Compound; Space group; Theory; Remark; Magnetization M [μB/atom]
NiRh2Sb3; P63/mmc; r²SCAN+rVV10; -; 0.00
Cu2O4Zn; I4_1/a; r²SCAN+U; -; 0.00
MnFe2Pd; P4/nmm; r2SCAN meta-GGA; -; 1.46
MgNi3Pd4; P4/mmm; DFT (PBEsol); the magnetic order is undecided; 0.28